According to MACE-MPA-0 (machine-learned potential), BaCaMnO$_4$ [I4mm, #107] (+1% uniaxial strain along [001]) has an energy relative to the unstrained cell of 0.326 meV/atom and a uniaxial stress, positive in tension of 0.713 GPa.
At the DFT-r2SCAN level, Hf$_3$Ni$_4$Zn$_2$ [C2/m, #12] shows a volume of 14.8 Å³/atom.
According to DFT-r2SCAN, Co$_7$Sn [Fm$\bar{3}$m, #225] has a density of states within about 0.2 eV of the Fermi level of 0.609 states/eV per atom, a spin polarisation near the Fermi level of -43.17 % and a largest spin moment on one atom of 1.932 μB.
At the DFT-PBEsol level, La$_4$PtO$_8$ [Cmmm, #65] (at 3 GPa) shows a calculated smallest direct gap of 1.997 eV.
According to OFR2, ZrPt$_5$Co$_2$ [I4/mmm, #139] (no spin) (remark: doubtful: it includes the strain energy of another functional's geometry) has an energy relative to the ferromagnetic start of 439.1 meV per Co atom.
At the DFT-PBEsol level, alpha-CV$_2$ (+1% uniaxial strain along [100]) shows a density of states within about 0.4 eV of the Fermi level of 0.674 states/eV per atom, an energy relative to the unstrained cell of 0.876 meV/atom and a uniaxial stress, positive in tension of 3.199 GPa.
At the DFT (LDA) level, Pt3Ni5Ge3Si5 [Cm] shows a volume of 13.3 Å³/atom.
At the DFT-PBEsol level, HfCoNi$_4$ [F$\bar{4}$3m, #216] (on the lattice of HfPtNi4) shows a spin polarisation near the Fermi level of -61.16 % and a largest spin moment on one atom of 1.668 μB.
At the vdW-DF-cx level, Ta$_2$Ti$_2$BiSb [I4mm, #107] shows a density of states within about 0.2 eV of the Fermi level of 0.625 states/eV per atom.
At the rev-vdW-DF2 level, Mn$_6$SiC$_2$F$_6$ [P$\bar{3}$1m, #162] (remark: doubtful) shows a formation energy of -1.11 eV/atom.
According to HISS, Nb$_2$Mo$_5$ [C2/m, #12] (+3% biaxial strain in the (001) plane) has a volume of 16.5 Å³/atom.
According to PBE0, LiLa$_2$NbO$_6$ [R3, #146] has a calculated smallest direct gap of 6.125 eV.